[rev-vdW-DF2] substitutional O at the Si site 2.1 Å below the Ru/Si-terminated CsCl-type RuSi(110) surface, O shifts off the site during geometry optimization (remark: this method missed its lab check on pure metals; metastable, as the impurity lies over 1 eV lower away from the site): O-for-Si substitutional energy with μ(O) = E(H2O, gas) − E(H2, gas) and μ(Si) = E(solid Si) per atom = 4.17 eV, segregation energy relative to the equivalent site 4.2 Å below the surface (negative if this site is favored) = 0.71 eV
[ωB97M-V//ωB97X-D3(BJ)] gaseous SbH2(OiPr), name: dihydrido(isopropoxo)antimony (remark: not checked against measurements): VIE = 9.69 eV, electron affinity E(optimized neutral) − E(optimized anion) = 0.11 eV, VDE of the anion = 1.61 eV
[PBEsol (partly with r²SCAN force constants) + T-matrix and Boltzmann transport] zinc-blende boron phosphide, N on the P site, defect charge q = 0, n_def = 1 × 10^20 cm^-3, T = 300 K, RTA solution (remark: the same calculation in r2SCAN missed its lab check): frequency below which phonons carry 50% of the heat = 4.6 THz, phonon mean free path at 50% cumulative thermal conductivity = 820 nm
[HSE06 on r²SCAN+rVV10 geometries] Hf0.5Zr0.5O2:In (Pca2₁, 18.8% cation-site substitution, 4.69% of O sites vacant for charge balance), zero stress, one Hf13Zr13In6O61 special quasirandom structure (SQS) (remark: not checked against measurements; the polar phase is strongly distorted; a more distorted form of the stress-free polar phase is lower): calculated band gap (counting any defect levels) = 4.72 eV
[B2GP-PLYP-D3(BJ)//ωB97X-D3(BJ)] the gas-phase ion-pair formation e⁻ + YO → Y⁺ + O⁻ + e⁻ (remark: not checked against measurements; a ground state's spin is unsure): thermochemical threshold at 0 K = 11.97 eV
[HSE06 on r²SCAN+rVV10 geometries] Ce-doped tetragonal Hf0.5Zr0.5O2 (P42/nmc) with 6.25% of the cation sites substituted, 0% biaxial strain relative to the polar phase's (111) plane, lowest-energy orientation for this phase, one Hf15Zr15Ce2O64 SQS cell (remark: the same calculation in r2SCAN+rVV10 missed its lab check): energy relative to the polar o-phase (Pca2_1) film = 44.3 meV per formula unit
[r²SCAN ΔSCF on r²SCAN+rVV10 geometries] surface of dried amorphous SiO2, with exposed Si atoms under strain and 1.4 free OH per square nanometre, C atom (bonded to 2 H and 2 C) of intact adsorbed (2,4-dimethylpentadienyl)(ethylcyclopentadienyl)ruthenium, at a coverage of 0.69/nm² (remark: its lab check passed, but had no case like this; one small patch, and a learned potential made the glass; the surface is metastable, as it has a lower form): C 1s core ionization energy (relative to the vacuum level of the surface with no adsorbate, calibrated using one experimental peak) = 292.24 eV
[HSE06 + Boltzmann transport with a constant mean free path] A15 Mo3Ga (Pm-3n), r2SCAN structure (remark: not checked against measurements): transverse ordinary magnetoresistance Δρ/ρ0 (three-axis mean, B × mean free path = 100 T·nm) = 1.5 %, transverse ordinary magnetoresistance Δρ/ρ0 (three-axis mean, B × mean free path = 1000 T·nm) = 31 %, longitudinal orbital MR ratio [ρ(B) − ρ(0)]/ρ(0) at Bℓ = 100 T nm, three-axis mean = 0.22 %, longitudinal orbital MR ratio [ρ(B) − ρ(0)]/ρ(0) at Bℓ = 1000 T nm, three-axis mean = 2.7 %
[r²SCAN ΔSCF on r²SCAN+rVV10 geometries] Mo(110) surface with a 1/2 ML (2×1) oxygen overlayer in threefold sites, Ru atom (bonded to 7 C) of intact adsorbed tricarbonyl(2,3-dimethylbutadiene)ruthenium, at a coverage of 0.89/nm² (remark: its lab check passed, but had no case like this; its calibration, in a metal, may not carry over; at best metastable, as a reacted form is lower; less sure for a transition metal in a compound): Ru 3d5/2 XPS peak position on a Fermi-referenced binding-energy scale calibrated with one measured line = 280.68 eV
[r²SCAN+rVV10] Si(110):H, neutral Te atom on Si's site, 1.25 nm² slab cell (remark: this method missed its lab check): surface segregation energy referenced to layer 6, negative if favored = 0.98 eV, total-energy difference E_3rd layer − E_6th layer = 0.05 eV, segregation energy from the sixth to the fourth atomic layer, negative if favourable = -0.01 eV, segregation energy from the sixth atomic layer to the top atomic layer, with that site's H gone to the gas as ½ H2 (negative if favourable) = -1.34 eV
[HSE06-D3(BJ)//r²SCAN+rVV10] clean w-ZnO(10-10), reaction HfCl3* → HfCl2* + Cl* (further dissociation; following HfCl4 → HfCl3* + Cl*; the grafted Hf is bonded to three O of the surface), 1.34 nm² slab cell (remark: not checked against measurements): forward reaction barrier, Ea,fwd = 0.05 eV, reverse activation energy = 0.51 eV
[r2SCAN] a-Ga2O3, 12 O atoms (those within 4 Å of the defect) at interstitial H (charge -1; as H on metal; nearest metals Ga at 1.7 Å, Ga at 1.8 Å, Ga at 2.6 Å, Ga at 3.2 Å and Ga at 3.4 Å) (remark: not checked against measurements; a learned potential made the glass; usually not the lowest form at this charge; without the cell's charged background, about 0.2 eV higher per unit of positive charge): mean initial-state O 1s core-level shift (CLS) in binding energy vs. the same atoms without the defect = -0.21 eV
[transition-state theory on r²SCAN+rVV10] native copper oxide modeled as Cu2O(100) with 5.6 bridging OH nm⁻², reaction Ru(tmm)(CO)3 → Ru(tmm)(CO)2* + CO (Ru(tmm)(CO)3 = tricarbonyl(trimethylenemethane)ruthenium) at a full inhibitor layer of (dimethylamino)trimethylsilane (bound by SiMe3(NMe2) + H* → SiC3H9* + C2H7N; 2.8 per nm²), in-plane cell area 1.43 nm², pressure of the gas 10 Pa (remark: not checked against measurements; from a constrained structure, not a true saddle; with estimated vibrations): log10 of the prefactor of the reaction from the adsorbed state in s⁻¹ at 250 °C = 12.4, log10 of the forward rate constant from the adsorbed state (s⁻¹) at 250 °C = -22.8
[r²SCAN ΔSCF on r²SCAN+rVV10 geometries] amorphous InGaZnO4 with 6.9 OH per nm², surface Ga atom (bonded to 4 O; 2.5 Å below the surface's top heavy atom; one of 2 alike) (remark: its lab check passed, but had no case like this; one small patch, and a learned potential made the glass; the surface is metastable, as it has a lower form; its calibration, in a metal, may not carry over): Ga 2p3/2 core-electron binding energy (CEBE) relative to vacuum after calibration to a single measured line = 1122.23 eV
[RPBE//rev-vdW-DF2] C2H4(ads) → 2 CH2(ads) on Ru(0001): energy barrier for the surface reaction from the adsorbed initial state = 1.03 eV, energy of the activated complex relative to the reactant in the gas phase = 0.50 eV
[HSE06] zinc-blende ZnTe, Cr in an interstitial position (remark: a lower state may be missing; the guest may have taken a host atom's site; this method missed its lab check on levels): zero-phonon line (ZPL) for hole capture at q = 0 = 1.87 eV, reorganization energy for hole capture by the q = 0 defect = 1.15 eV, emission peak energy for radiative hole capture in charge state 0 = 0.72 eV, PL FWHM (300 K, hole capture, initial charge 0) = 0.58 eV